First-principles data

HgCrMo₆Si₁₄N₂₈ in #174; r2SCAN; density 3.87 g/cm³; energy above competing phases 35 meV/atom; cohesive energy 5.78 eV/atom